Task: estimate the transition-state theory on HSE06-D3(BJ)//r2SCAN+rVV10 result for H2 adsorbed on a full inhibitor layer of acetic acid (bound by AcOH + OH* → C2H3O2* + H2O; 3.4 per nm²) on amorphous WO₃, OH coverage 4.1 nm⁻² (native WOx model) (cell footprint 1.46 nm²) (remark: r2SCAN+rVV10 missed its lab check on layers' densities and losses; one patch of a glass that a learned potential made; the reference surface relaxed to a lower form).
Answer: molecular desorption activation energy from the local Arrhenius slope at 250 °C 0.03 eV, decadic logarithm of the molecular desorption rate constant in s⁻¹ at 150 °C 12.3, decadic logarithm of the molecular desorption rate constant in s⁻¹ at 250 °C 12.4, decadic logarithm of the molecular desorption rate constant in s⁻¹ at 350 °C 12.4 and decadic logarithm of the molecular desorption rate constant in s⁻¹ at 450 °C 12.4

Q: What does transition-state theory on optB88-vdW//r2SCAN+rVV10 give for the reaction Hf(MeCp)2Me2 → HfC13H17* + CH3* (Hf(MeCp)2Me2 = dimethylbis(methylcyclopentadienyl)hafnium) on amorphous MoO3 with 4.1 OH per nm² (a model of molybdenum's native oxide) (1.46 nm² cell, gas at 10 Pa) (remark: r2SCAN+rVV10 missed its lab check on sticking probabilities; a higher saddle may lie on the way; a spin crossing wasn't calculated; its electronic state is in doubt; one patch of a glass that a learned potential made; the path was followed in a higher electronic state; with estimated vibrations)?
A: The log10 of the rate constant from the adsorbed state in s⁻¹ at 250 °C is 4.3.

Q: What does rev-vdW-DF2//r2SCAN+rVV10 give for the reaction Ta(NtBu)(NMe2)3 → C10H26N4Ta* + H* (by C-H scission; Ta(NtBu)(NMe2)3 = (tert-butylimido)tris(dimethylamido)tantalum) on clean Cu(111) (cell footprint 1.48 nm²) (remark: not checked against measurements)?
A: The reaction energy to the adsorbed products relative to the separated reactants (annealed surface) is -0.84 eV.

Q: What does optB88-vdW//r2SCAN+rVV10 give for the reaction MoCl5 → MoCl4* + Cl* at a full inhibitor layer of octylphosphonic acid (bound by OctPO3H2 → PC8H18O3* + ½ H2; 5.9 per nm²) on clean Mo(110) (cell footprint 1.54 nm²) (remark: not checked against measurements; from a constrained structure, not a true saddle; the adsorbed precursor is ionized, so this holds only at about one per cell)?
A: The reaction barrier from the adsorbed state is 8.65 eV.

Q: What does transition-state theory on optB88-vdW//r2SCAN+rVV10 give for the reaction Ru(tmm)(CO)3 → Ru(tmm)(CO)2* + CO (Ru(tmm)(CO)3 = tricarbonyl(trimethylenemethane)ruthenium) at a full inhibitor layer of (3-aminopropyl)triethoxysilane (bound by APTES + H* → SiC7H18NO2* + C2H6O; 0.7 per nm²) on methylated amorphous SiO2 (a model of SiOCH), with 2.8 Si-CH3 and 1.4 OH per nm² (1.45 nm² cell, gas at 10 Pa) (remark: not checked against measurements; one patch of a glass that a learned potential made; the slab may have a lower form; with estimated vibrations)?
A: The common logarithm of the net per-site reaction rate in s⁻¹ at 150 °C, competition from other reactions ignored is -13.6, the common logarithm of the net per-site reaction rate in s⁻¹ at 250 °C, competition from other reactions ignored is -11.0 and the common logarithm of the net per-site reaction rate in s⁻¹ at 350 °C, competition from other reactions ignored is -9.2.

Task: estimate the rev-vdW-DF2//r2SCAN+rVV10 result for the reaction [C6H5N]H* + Ru(EtCp)2 → [C6H5N]Ru(EtCp)* + EtCpH (Ru(EtCp)2 = bis(ethylcyclopentadienyl)ruthenium) at a full inhibitor layer of aniline (bound by aniline → C6H6N* + ½ H2; 3.3 per nm²) on clean Ru(101̄0) (cell footprint 0.92 nm²) (remark: not checked against measurements; a spectator ligand has slipped on or left its metal; an unconfirmed saddle; its electronic state is in doubt; r2SCAN+rVV10's magnetism here may be an artefact).
Answer: ΔE‡ relative to the separated reactants 2.44 eV

Task: estimate the optB88-vdW//r2SCAN+rVV10 result for the reaction MoOCl4 → MoOCl3* + Cl* on aminated m-HfO₂(001) slab carrying bridge-bonded NH₂ (3.8 nm⁻²) and bridge-bonded OH (3.8 nm⁻²) (cell footprint 1.06 nm²) (remark: r2SCAN+rVV10 missed its lab check on barriers; the saddle may be that of another motion; the slab has a lower form).
Answer: reaction barrier from the adsorbed state 0.06 eV and ΔE‡ relative to the separated reactants -1.09 eV

Task: estimate the transition-state theory on r2SCAN+rVV10 result for the reaction [C4H9S]* + Hf(NMe2)4 → NMe2* + [C4H9S]Hf(NMe2)3 (Hf(NMe2)4 = tetrakis(dimethylamido)hafnium) at a full inhibitor layer of butanethiol (bound by BuSH → C4H9S* + H*; 2.5 per nm²), less one molecule per cell, on bare (100) face of TiC (1.21 nm² supercell, gas pressure 10 Pa) (remark: not checked against measurements; from a constrained structure, not a true saddle; with estimated vibrations).
Answer: log kb (base 10, backward reaction, s⁻¹) at 250 °C 9.9 and log10 of the reactive uptake coefficient at 250 °C -9.5